First-principles data

Within HSE, orthorhombic SnInF5 (space group Immm, #71) ((001)-plane biaxial strain: -1.5%) is found to have a calculated band gap of 3.0 eV.

Within GGA-PBEsol, MgSnF6 (space group C2/m) is found to have a calculated band gap of 5.1 eV.

monoclinic GaSeBr (space group P2_1/m, #11) was studied in HSE06+D3, where its calculated band gap equals 3.0 eV.

TaAu2Ga (space group Cmmm) was studied in HSE, where its calculated band gap equals 0.0 eV.

Within HSE12s, tetragonal TiSiC2 (space group P-4m2, #115) (+2% strain along the [001] axis, no transverse cell relaxation) is found to have a calculated band gap of 1.0 eV.

Within HSE06+D3(BJ), ε-Hf3N2 is found to have a calculated band gap of 0.0 eV.

Within r2SCAN+D3(BJ), rhombohedral LaNa2AgI6 (space group R3, #146) (cell parameters taken from KNa2LaI6) is found to have a calculated band gap of 3.4 eV.

Na2LiInBr2Cl4 (space group P1) (-0.8% uniaxial strain along [100]) was studied in HSE, where its calculated band gap equals 4.6 eV.

orthorhombic Nb5Ta (space group Cmmm, #65) was studied in mBEEF, where its calculated band gap equals 0.0 eV.

V2CGe (space group R3m) was studied in HSE, where its calculated band gap equals 0.0 eV. Experiment gives V2CGe (MAX phase, P63/mmc) a band gap of 0 eV (a metal, no gap).

orthorhombic Al5W3 (space group Pmmm, #47) was studied in HSE, where its calculated band gap equals 0.0 eV.

tetragonal SnZn6Nb (space group P4/mmm, #123) (cell parameters taken from NbPd6Sn) was studied in HSEsol+SOC, where its calculated band gap equals 0.0 eV.

Ag2ZnGa (space group I-4m2) was studied in HSE03, where its calculated band gap equals 0.0 eV.

rhombohedral ordered Mg0.4Cd0.4Hg0.2Te (space group R3m, #160) (at p = 4.5 GPa) was studied in DD-RSH-CAM+SOC, where its calculated band gap equals 1.6 eV.

Within AM05, V6Mo3MnCr2 (space group Cmmm) (-1.2% uniaxial strain along [010]) is found to have a calculated band gap of 0.0 eV.

Within HSE, MgAgF3 (space group R-3) is found to have a calculated band gap of 3.9 eV.